| formula | symmetry | functional | formation energy [eV per atom] |
|---|---|---|---|
| Ni8GeSi7 | Pm | MACE-MPA-0 (machine-learned potential) | -0.48 |